Simulation summary

With r2SCAN with semicore states, we obtain for an O atom (bonded to 2 In and 1 Ga at 1.86 to 2.15 Å) in non-crystalline In–Ga–Zn oxide with [In]:[Ga]:[Zn] = 2:1:1 (sample 4, generated by quenching, no defect introduced) (remark: such values missed their lab check; a learned potential made the glass) a NQCC C_Q for ¹⁷O of 5.15 MHz. With ωB97M-V//ωB97X-D3(BJ), we obtain for gaseous Ta(OEt)⁻ (quartet, anion of: ethoxotantalum) (remark: the doublet is spin-contaminated, so the true gap may differ much) a ΔEel(quartet → doublet) of 0.46 eV.